GFN1-xTB (tight binding) gives WMo2VS8 in Pmm2 (-1.5% biaxial strain in the (100) plane) a volume of 16.4 Å³/atom.